## cubic VFe2Co (space group Fm-3m)
DFT (r2SCAN) results
bulk modulus: 164 GPa

## ScCoH6 (space group F-43m)
DFT (r2SCAN) results
density: 3.03 g/cm³
energy above competing phases: -18 meV/atom
cohesive energy: 3.19 eV/atom

## tetragonal BaAgF4 (space group I4/mcm)
r²SCAN+rVV10 results
shear modulus: 17 GPa
Young's modulus: 46 GPa

## CsPbO(CO3) (space group P-6)
DFT (r2SCAN) results
calculated least direct gap: 1.58 eV